DFT results

When the reaction MoO2Br2* → MoO2Br* + Br* on Si-terminated Mo3Si(110) precovered with 7.4 CH3 per nm² (1.35 nm² cell) is calculated with harmonic transition-state theory on optB88-vdW//rev-vdW-DF2 (remark: the same calculation in rev-vdW-DF2 missed its lab check on clean surfaces' barriers; the surface itself rearranges; the layer rearranges into a higher form than its reference, and a lower one may exist; the layer has a lower arrangement that the search missed; may be too fast, as any rise to the separated fragments isn't counted), the log10 k_f(200 °C) in s⁻¹ is 6.9, the log10 k_f(300 °C) in s⁻¹ is 7.8 and the log10 k_f(400 °C) in s⁻¹ is 8.5.
We ran HSE06 ΔSCF on an O atom (bonded to 3 Al at 1.83 to 1.87 Å; 2.4 Å from the defect's centre; 4.7 Å into the amorphous Al2O3 from the interface) at an O vacancy (charge +2; 3.7 Å into the amorphous Al2O3 from the interface) in a stack of amorphous SiO₂ capped with amorphous Al₂O₃ (remark: atoms' shifts narrowly missed their lab check; one small model of the interface; includes a wider rearrangement of the stack) and found that its defect-induced shift in the O 1s binding energy of the same atom is 1.06 eV.
We ran PBEsol on rescaled r2SCAN geometries on a free-standing (001) nanofilm (thickness 2.85 nm) of tetragonal TaP (I4₁md) (20 atomic layers, unlike faces with the top one Ta-terminated) (remark: functionals differ widely on its moments) and found that its g(E_F), electronic density of states per atom at the Fermi level is 0.295 states/(eV atom).
When the band of the bend of OH bonded to Hf and two La (the 3rd highest in wavenumber of 4 such; one mode per cell) at the reacting site after the step O-HfCl3* + H2O → O-HfCl2(OH)* + HCl (earlier: HfCl4 binds at O-H and loses Cl as HCl) on hydroxylated hexagonal La₂O₃(0001) surface with 10.0 OH/nm² (1.2 nm² cell) is calculated with DFT (PBEsol) (remark: not checked against measurements; one of several forms of this termination; the product may have lower forms; less sure, as it couples to atoms that were held; rough, from few k-points), the per-cell infrared absorption intensity summed over x and y in the surface plane is 110 km/mol.
When a C atom (bonded to 3 H and Si; one of 3 alike) of intact adsorbed SiMe3(NMe2) on bare CoSi2(111), ending in a Si-Co-Si trilayer (coverage 0.91 per nm²) is calculated with r2SCAN ΔSCF on r2SCAN+rVV10 geometries (remark: not checked against measurements; the hole is probably overscreened in this small cell), the core-level C 1s binding-energy shift (relative to C bonded to 3 H and Si in gaseous SiMe3(NMe2), after adding the adsorbate-free surface's work function) is -0.06 eV.
When polar orthorhombic (Pca21) HfO₂ with Y on 6.25% of the cation sites and V on 6.25% of the cation sites (stress-free, one quasi-random Hf28Y2V2O64 cell) is calculated with hybrid DFT (HSE06) (remark: not checked against measurements), the ε_∞ (mean) is 4.49.
When a Sc-on-Ga substitution in cubic AlGa₃P₄ (P-43m) (an ordered alloy, in the growth that favours it most, with chemical potentials relative to the elements of -2.35 eV for Sc and 0 eV for Ga) is calculated with r2SCAN with HSE06 band edges (remark: not checked against measurements), the E_form at the VBM (q = 0) is 1.77 eV and the formation energy with the Fermi level at midgap is 1.77 eV.
When heavily doped InGaZnO₄ (R3m) in which 1.4×10²¹ lutetium atoms per cm³ replace 11.1% of the zinc atoms (crystal with Ga and Zn in separate layers, periodic array of neutral dopants, at the undoped r2SCAN lattice, no spin-orbit coupling) is calculated with LAK on r2SCAN geometries (remark: not checked against measurements), the rms electron–defect scattering matrix element of the dopant multiplied by supercell volume Ω, for q = 0.73 Å⁻¹ at 1.51 eV from the conduction band edge is 3 eV Å³.
We ran r2SCAN+rVV10//rev-vdW-DF2 on Ir(CH3C(O)CHC(CH2)O)(C2H4)2 adsorbed on Ir(100) (remark: the same calculation in rev-vdW-DF2 missed its lab check; a bond is so stretched that an adsorbate may be little more than its pieces) and found that its reaction energy to form it from solid iridium and gaseous CH₄, H₂O and H₂ is 7.13 eV.
We ran ωB97M-V//r2SCAN+rVV10 on GaAs(110) with one OH on each top Ga and one H on each top As, with adsorbed O₃ (coverage 0.74 per nm², reacted: O3H (with H from the surface, on As)) (remark: not checked against measurements; the surface is metastable, as it has a lower form; other products may be lower) and found that its reactive adsorption energy E_ads vs. gas-phase adsorbate (more negative = stronger binding) is -2.62 eV.
When an extra Cl atom in amorphous W36Si14N50 (mean over cells, without zero-point energy) is calculated with PBEsol on rescaled r2SCAN geometries (remark: not checked against measurements; a cell of the glass isn't fully settled; the settled glass's own saddles weren't calculated, which makes the barrier unsure; leaves out a cell with no converged saddle; for H in metallic glasses such barriers are mostly above the measured ones; a learned potential made the glass), the activation energy Q_p for permeation from gaseous Cl₂ on a per-atom basis is 3.03 eV and the activation energy for diffusion is 4.19 eV.
When B at the coincidence interface of Ru(0001) with β-Si₃N₄(0001) (one solute atom per 1.58 nm², matched at 25:3 surface cells, rotated by 30°, Si3N4 strained by 2.6% and 2.6%) is calculated with DFT (r2SCAN) (remark: not checked against measurements; an idealized interface, with no sites tried inside the Si3N4; a lower, rearranged form isn't counted; the fracture surfaces are metastable; includes a transfer of charge that parted faces wouldn't have), the fracture-surface segregation energy of an interstitial solute relative to bulk Ru, solute on the Si₃N₄ side (negative if bound) is -1.29 eV.
We ran rev-vdW-DF2 on HCOOH* dissociation into HCO* and OH* on Mo(110) with 1.7 preadsorbed C₆H₆ per nm² (1.75 nm² cell) (remark: not checked against measurements) and found that its ΔE_rxn (species adsorbed separately) is -1.42 eV.
When the reaction H2 → H* + H* (dissociative adsorption) on W(110) with a 0.5 ML p(2×1) O overlayer in threefold hollow sites (1.13 nm² cell) is calculated with RPBE//r2SCAN+rVV10 (remark: r2SCAN+rVV10 missed its lab check on barriers; a barrierless path may exist), the activation barrier relative to the adsorbed state is 0.22 eV, the ΔE_TS with reactants at infinite separation as reference is 0.25 eV, the ΔE‡_rev is 0.88 eV and the effective energy barrier (largest climb from any state to any later state on the path) is 0.25 eV.
When an O atom (bonded to O, and to Ti of the surface; one of 2 alike) of intact adsorbed O3 on (111)-oriented TiN with one NH on every N site of the next growth layer (coverage 1.08 per nm²) is calculated with RPBE ΔSCF on r2SCAN+rVV10 geometries (remark: not checked against measurements; an idealized termination; at best metastable, as a reacted form is lower; a bond of the surface opens), the O 1s XPS BE shift (ref. O bonded to O in O₃ gas, adsorbate-free surface WF added) is -8.08 eV.
We ran DFT (r2SCAN) on an Pt atom inserted into amorphous Ti₃₅Al₁₅N₅₀ (relaxed from the largest voids, mean over sites) (remark: not checked against measurements; a learned potential made the glass; the glass settled further at some sites) and found that its solution energy referenced to bulk Pt is 0.06 eV.
We ran DD-PBE0 on r2SCAN geometries on an extra Ca atom in amorphous SiOCN with 11% H (charge 0, mean over cells' lowest sites) (remark: not checked against measurements; the glass is a bond-switching model) and found that its incorporation energy relative to an isolated Ca atom is -3.16 eV.
We ran r2SCAN with half a core hole on an O atom (neighbours Ga at 1.85 Å (which has 5 O), In at 2.11 Å (6 O), In at 2.21 Å (7 O), In at 2.26 Å (5 O)) in a-In-Ga-O (cation ratio In:Ga = 3:1) (defect-free, quenched sample 8, 1 eV broadening, energy scale calibrated to ZnO's measured peak) (remark: such values missed their lab check; a learned potential made the glass) and found that its O K-edge onset energy (σ = 0.25 Mb) is 532.29 eV, its center of mass of the O K-edge XAS spectrum between 528 and 548 eV is 538.80 eV, its photon energy of the 1st of 3 absorption maxima at the oxygen K edge is 534.1 eV, its O K-edge absorption peak energy (2nd of 3 peaks) is 537.5 eV and its position of the 3rd of 3 oxygen K-edge X-ray absorption peaks is 540.7 eV.
When one impact of a neutral 50 eV Ar atom on clean Ru(0001) surface (incident along the normal, aimed at a point 0.1 Å from the middle of the widest gap between the top atoms, on a line that passes 1.46 Å from Ru at the top and 1.58 Å from Ru at the top, slab at 0 K, depths below the host's highest atom, negative above it) is calculated with r2SCAN molecular dynamics (remark: one trajectory, not a mean), the nearest-neighbor distance of the projectile at t = 28.8 fs is 1.66 Å, the nearest-neighbor distance of the projectile at t = 38.7 fs is 1.52 Å, the nearest-neighbor distance of the projectile at t = 59.6 fs is 2.49 Å, the nearest-neighbor distance of the projectile at t = 87.7 fs is 2.87 Å, the nearest-neighbor distance of the projectile at t = 114 fs is 3.44 Å and the nearest-neighbor distance of the projectile at t = 140.1 fs is 4.31 Å.
When V_O + 2 H near the a-La₂O₃/a-SiO₂ interface (1.6 Å into the amorphous SiO2 from interface 1) is calculated with TASK (remark: one site in one model; one charge is only metastable; the same calculation in HSE06 missed its lab check), the E(+1/0) − E_V, with E_V of amorphous La₂O₃ is -0.52 eV.
When rutile TiO2 with 1 Zn for Ti and 1 interstitial Zn in 8 formula units (lowest arrangement found, stress-free, space group Cm, the ideal rutile cell's axes a ≤ b) is calculated with DFT (LDA) (remark: the same calculation in r2SCAN+rVV10 missed its lab check; functionals give different forms of the rutile cell; functionals disagree on whether it's polar; the relaxation didn't fully converge; undoped rutile TiO2 comes out much too soft), the soft phonon frequency for polarization along a is 64 cm-1, the polar soft-mode frequency ω_SM along b is 155 cm-1, the soft-mode frequency (E ∥ c) is 69 cm-1, the soft-mode fraction of the ionic dielectric constant along a is 0.43, the fraction of the b-axis ionic permittivity due to the soft mode is 0.37 and the Δε_soft/ε_ion along c is 0.22.
We ran HSE06-D3(BJ)//r2SCAN+rVV10 on the reaction O-H* + O-GeI3* → (O)2GeI2* + HI (later ligand exchange; following O-H* + GeI4 → O-GeI3* + HI; the grafted Ge is bonded to one O of the surface) on a-SiO₂ with 4.1 OH/nm² (1.45 nm² cell) (remark: r2SCAN+rVV10 missed its lab check on barriers; one patch of a glass that a learned potential made) and found that its barrier height is 1.58 eV and its E_b,rev referenced to the adsorbed products is 0.77 eV.
We ran ωB97M-V/SMD//B3LYP-D4 on aqueous Si–N cleavage in a silicon nitride cluster model (ring SiF₂NH(SiH₂NH), site SiF₂-NH, etchant HF) (3 further explicit waters, etchant at 1 mol/L, associative path) (remark: this method missed its lab check; the change with temperature is unreliable; ωB97M-V's Si-N barriers are far below those from measured etch rates) and found that its largest free energy barrier at 80 °C measured from the reactants or any preceding minimum is 41.5 kJ mol⁻¹ and its log10 of the per-bond transition state theory rate in s⁻¹ at 80 °C in 1 M etchant is 6.7.
When the complex formed by a Sr-on-Hf substitution and a W-on-Hf substitution in baddeleyite-type HfO₂ (in its lowest form at each charge) is calculated with DFT (r2SCAN) (remark: not checked against measurements), the relaxation volume ΔV_rel of the 0 charge state is 7.7 Å³, the slope of the defect formation energy versus biaxial strain in the (001) plane (tensile positive) for charge state 0 is -174 meV/% and the ∂E_form/∂ε for [100] uniaxial loading with free lateral relaxation, tensile strain positive, charge 0 is -66 meV/%.